Computed values

Q: What does GGA-PBEsol give for Rh4Co6NiRu (P-1)?
A: The mixing energy relative to Rh2Co3Ni and Rh2Co3Ru in the C2/m structure is 9.444 meV per atom, the Poisson's ratio (Voigt–Reuss–Hill average) is 0.280, the longitudinal wave speed c_L in a polycrystal is 6.227 km s⁻¹, the S-wave velocity of the polycrystalline material is 3.444 km s⁻¹ and the θ_D^el is 501.2 K.